TaCoNi6 (P4/mmm) by DFT-r2SCAN → net magnetic moment 0.00 μB per atom
CdAl3(BO3)4 (R32) by DFT-r2SCAN → net magnetic moment 0.05 μB per atom
Mn5(HPO4)2(PO4)2·4H2O (C2/c) by r2SCAN+U → net magnetic moment 0.13 μB per atom
Na3Ag3MnCl8 (R-3m) by r2SCAN+U → net magnetic moment 0.00 μB per atom
Rb2CuV2O4(PO4)2 (P2_1/c) by r2SCAN+U → net magnetic moment 0.05 μB per atom
KTlReBr6 (P-31c) by r2SCAN+rVV10 → net magnetic moment 0.00 μB per atom
Ta6MnIn (Pm-3) by DFT-r2SCAN → net magnetic moment 0.08 μB per atom
ScNbCo2 (P4/mmm) by DFT-r2SCAN → net magnetic moment 0.53 μB per atom
LuMnGe2 (Cmmm) by DFT-r2SCAN → net magnetic moment 0.00 μB per atom
Cu13Fe2Ge2S16 (P-43m) by DFT-r2SCAN → net magnetic moment 0.15 μB per atom
FeNi9Cu2 (P4/mmm) by DFT-r2SCAN → net magnetic moment 0.74 μB per atom
Cs2Cu(CO3)2 (Fdd2) by r2SCAN+U → net magnetic moment 0.00 μB per atom